Simulation summary

SevenNet-l3i5 (machine-learned potential) gives Y4ScSb5 (I4/m, No. 87) an elastic constant C44 of 15.27 GPa, a Hill-averaged Poisson ratio of 0.301, a polycrystalline longitudinal elastic wave velocity v_l of 4.122 km s⁻¹, an aggregate shear-wave velocity V_S of 2.201 km s⁻¹ and a Debye temperature derived from elastic moduli of 238.1 K.